DFT results

BiCu$_7$O$_{12}$ in Im$\bar{3}$, neutral interstitial H atom (H$_{\mathrm{i}}$), 40 atoms per supercell, pure elements as reference
functional: HSE06
remark: doubtful: it includes the strain energy of another functional's geometry
E$_{form}$: -1.13 eV